r2SCAN+rVV10 predicts that the reaction O-VOCl2* + H2O + H2O → O-VOCl(OH)* + HCl + H2O (co-reactant's ligand exchange; following O-H* + VOCl3 → O-VOCl2* + HCl; the grafted V is bonded to one O of the surface) on OH-terminated α-cristobalite SiO2(101), 4.9 single SiOH/nm² (1.63 nm² surface cell) has a d(V-O) of the new bond, product of 1.73 Å.